DFT results

Formula, Symmetry, Theory, Remark, Result, lab value
orthorhombic IrSr2BaO5, "Immm, orthorhombic", r2SCAN, -, bulk modulus B0 124 GPa, -
tetragonal HgTl2SiTe4, "I-42m, tetragonal", HSE06 with spin-orbit coupling, -, "ΔEg (smallest vertical gap minus band gap, HSE06 with SOC) 0.01 eV; decrease in the HSE06 bandgap on including SOC 0.11 eV", -
orthorhombic AuMg3, "Pmmn, orthorhombic", r2SCAN, -, net spin moment 0.00 Bohr magnetons per atom, -
GdCu3, Cmcm, PBE, -, V/N 16.7 Å³/atom, -
cubic TcMnBa2O6, "Fm-3m, cubic", r²SCAN+U, -, maximum local magnetic moment 4.17 Bohr magnetons; magnetisation μ0M 0.34 T; abs(P(EF)) 98 %; min(E_non-FM) − EFM 53.1 meV per magnetic atom, -
orthorhombic V2Li3O5, "Fddd, orthorhombic", r²SCAN+U, -, calculated minimum vertical gap between the valence and conduction bands 0.91 eV, -
monoclinic PrKSiS4, "P21, monoclinic", r2SCAN, 4f moments left out, net spin moment 0.00 Bohr magnetons per atom, -
trigonal Ag2BaSe2, "P-3m1, trigonal", r2SCAN, -, calculated Eg 1.09 eV, -
PdPtBe2, I4/mmm, r2SCAN, -, E_f -0.69 eV/atom, -
orthorhombic CdSr2As2, "Cmc21, orthorhombic", r2SCAN, -, calculated density 5.01 g/cm^3; energy relative to competing phases -77 meV/atom; atomisation energy per atom 3.23 eV/atom, -
hexagonal Be4Co3B3, "P63mc, hexagonal", PBE, -, E_f -0.28 eV/atom, -
trigonal V2Cr3Li2S8, "P-3m1, trigonal", r²SCAN+rVV10, -, calculated density 3.49 g/cm^3; energy relative to competing phases 61 meV/atom; atomisation energy per atom 4.48 eV/atom, -
rhombohedral NiF3 (nickel trifluoride), "R-3, rhombohedral", HSE06, -, calculated Eg 2.08 eV, -
LuMnSi2, Cmcm, r2SCAN, -, calculated density 7.41 g/cm^3; energy relative to competing phases 7 meV/atom; atomisation energy per atom 4.81 eV/atom; electronic density of states at the Fermi level N(EF) 0.27 per eV per atom, -
FeOsAs4, P21212, r2SCAN, -, net spin moment 0.00 Bohr magnetons per atom, -
Na2Cr2O7, P-31m, PBE, -, E_f -1.89 eV/atom, "Na2Cr2O7 (P-1): formation enthalpy -1978.6 kJ/mol, or -1.8643 eV/atom (298 K)"